First-principles data

C$_2$H$_7$BaO$_8$P (P2$_1$/c); r2SCAN+rVV10; shear modulus G: 16.7 GPa; Young's modulus (Y): 43.1 GPa; negative ratio of transverse to axial strain: 0.29; theoretical density: 2.81 g/cc; modulus of hydrostatic compression: 29.4 GPa; universal anisotropy index (5G_V/G$_R$ + K$_V$/K$_R$ − 6): 1.7
Ba$_2$SrGa$_2$ (P-3m1); r2SCAN; ΔH$_f$: -0.3 eV atom⁻¹
Cs$_2$CdPH (P2$_1$/m); r2SCAN+rVV10; mean Bader effective charge Q$_B$ of Cs: 0.73 e; mean Bader effective charge Q$_B$ of Cd: 0.38 e; mean Bader effective charge Q$_B$ of P: -1.29 e; mean Bader effective charge Q$_B$ of H: -0.55 e
Y$_2$CoAuAl$_4$ (Amm2); r2SCAN; K$_0$: 95 GPa
Cu$_9$Ga$_2$Ge (P4/mmm); r2SCAN; CIELAB lightness L*: 89; CIELAB a* (+ red, − green): -2; CIELAB b*: 15; chroma (C*$_{ab}$): 15
Sc$_2$FeRh$_5$B$_2$ (P4/mbm); r2SCAN; magnetic moment: 0.5 μB per atom; vs experiment: saturation moment per atom 0.33 μB (ordered Ti3Co5B2 type, maximum measured value)
Zr$_2$Nb$_4$C$_3$Sb$_3$ (C2/c); r2SCAN; ΔH$_f$: -0.6 eV atom⁻¹
Na2ZnCoF7 (Imma); r2SCAN+U; largest local spin moment inside an integration sphere: 3.16 μ_B; ΔE (lowest non-altermagnetic order minus lowest altermagnetic order): -0.8 meV per magnetic atom
Y$_2$ZrCu (P4/mmm); r2SCAN; ε″ (interband, 3 eV): 9.9; ε″ (interband, 5 eV): 5.7
Ca$_2$CoPdN (P4/mmm); r2SCAN; K$_0$: 83 GPa
CaPdZn$_3$ (Cmcm); r2SCAN; mean Bader effective charge Q$_B$ of Ca: 1.43 e; mean Bader effective charge Q$_B$ of Pd: -0.98 e; mean Bader effective charge Q$_B$ of Zn: -0.15 e
La$_2$Au$_2$Ga$_3$ (C2/m); r2SCAN; closest Ga–Ga contact distance: 2.58 Å; first-neighbor distance r(Au–Ga): 2.69 Å; first-neighbor distance r(La–Au): 3.17 Å
KTeO$_2$Br (P2$_1$/m); r2SCAN; number of electrons in occupied 4p states per Br atom: 5.7; VBM-referenced center of mass of the occupied Br 4p partial DOS: -0.65 eV; number of electrons in occupied 2p states per O atom: 5.0; VBM-referenced center of mass of the occupied O 2p partial DOS: -3.01 eV
AuPO$_4$ (gold(III) phosphate) (I-4); r2SCAN; electron density-of-states effective mass: 3.8 m_0; N$_C$ (300 K): 1.8e+20 cm⁻³; energy distance from the lowest conduction band to the next: 3.01 eV; effective hole mass: 4.4 m_0; m$_h$* (DOS): 13 m_0; effective valence band density of states (300 K): 1.1e+21 cm⁻³
Mg4PdZn (I422); r2SCAN; first-neighbor distance r(Pd–Zn): 2.65 Å; first-neighbor distance r(Mg–Pd): 2.77 Å
KMnPuTe3 (P21/m); r2SCAN+rVV10; ΔH$_f$: -1.1 eV atom⁻¹
NbFeAl$_2$ (P4/mmm); r2SCAN; number of electrons in occupied 4d states per Nb atom: 4.4; occupied Nb 4d band center relative to the Fermi level: -2.07 eV; number of electrons in occupied 3d states per Fe atom: 7.1; occupied Fe 3d band center relative to the Fermi level: -1.42 eV; number of electrons in occupied 3p states per Al atom: 2.2; occupied Al 3p band center relative to the Fermi level: -3.46 eV
YSc$_2$Ag$_6$ (C2/m); r2SCAN; reflectivity for light of wavelength 450 nm: 48 %; reflectivity for light of wavelength 550 nm: 52 %; reflectivity for light of wavelength 633 nm: 52 %; reflectivity for light of wavelength 650 nm: 52 %
Y$_8$GaTe$_4$S$_3$ (R-3m); r2SCAN+rVV10; magnitude of C$_Q$(S): 1.54 MHz; position of the highest-frequency peak in the sulfur NQR spectrum: 0.827 MHz
Pr2HfS5 (Pnma); r2SCAN; volume: 22 A^3/atom
Rb$_3$GaO$_3$ (C2/m); r2SCAN; shear modulus G: 14.6 GPa; Young's modulus (Y): 39.0 GPa; negative ratio of transverse to axial strain: 0.34; theoretical density: 4.44 g/cc; modulus of hydrostatic compression: 38.8 GPa; universal anisotropy index (5G_V/G$_R$ + K$_V$/K$_R$ − 6): 2.6
Y$_6$AgSi$_2$S$_{14}$ (P1); r2SCAN; ΔH$_f$: -1.8 eV atom⁻¹
C$_{15}$H$_{14}$Cl$_2$CuN$_6$O$_2$ (P-1); r2SCAN+rVV10; K$_0$: 15 GPa
C$_{24}$H$_{20}$I$_8$N$_2$ (P-1); r2SCAN+rVV10; volume: 14 A^3/atom
CoTa$_2$S$_6$ (C2/m); r2SCAN+rVV10 shifted to the HSE06 gap; long-wavelength index of refraction: 3.85; electronic part of the relative permittivity (ε$_{el}$): 14.8; index of refraction n for 589 nm light: 3.20; double refraction at long wavelengths: 1.719; birefringence (λ = 589 nm): 0.947; energy at which direct absorption first reaches 1 per micrometre: 0.76 eV
Na$_6$TiCl$_8$ (R-3m); r2SCAN+U; electron density-of-states effective mass: 4.8 m_0; N$_C$ (300 K): 2.7e+20 cm⁻³; energy separation to the next conduction band of the same spin: 0.61 eV; separation between E$_c$↑ and E$_c$↓: 0.68 eV; effective hole mass: 23 m_0; m$_h$* (DOS): 11 m_0
K₂Ce₂US₆ (No. 12); HSE06; theoretical band gap: 2.9 eV
La$_3$In$_4$Ge (I4/mcm); r2SCAN; avg. Bader vol. (La): 24.9 Å3; avg. Bader vol. (In): 30.5 Å3; avg. Bader vol. (Ge): 32.8 Å3
Mg$_2$Cu$_3$Ge$_2$ (C2/m); r2SCAN; principal component of the electric field gradient at the magnesium site: -0.13 ×10²¹ V/m²; quadrupole asymmetry parameter for magnesium: 0.43; magnitude of C$_Q$(Mg): 0.626 MHz; position of the highest-frequency peak in the magnesium NQR spectrum: 0.182 MHz; principal component of the electric field gradient at the germanium site: 6.05 ×10²¹ V/m²; quadrupole asymmetry parameter for germanium: 0.50
KNaPuCl6 (P-31c); r2SCAN+U; magnetic moment at the Pu site: 3.86 μ_B
Hf$_6$CrTe$_2$ (P-62m); r2SCAN; principal component of the electric field gradient at the chromium site: 2.79 ×10²¹ V/m²; quadrupole asymmetry parameter for chromium: 0.04; magnitude of C$_Q$(Cr): 10.1 MHz; position of the highest-frequency peak in the chromium NQR spectrum: 5.06 MHz; principal component of the electric field gradient at the tellurium site: -8.09 ×10²¹ V/m²; quadrupole asymmetry parameter for tellurium: 0.05
AsOF (Pna2$_1$); r2SCAN+rVV10; volume: 16 A^3/atom